First-principles data

When Bi₄O₃(BO₃)₂ (space group P2₁/c, no. 14) is calculated with r2SCAN+D4, the calculated E_gap is 3.28 eV. In the lab, it shows a band gap of 3.02 eV.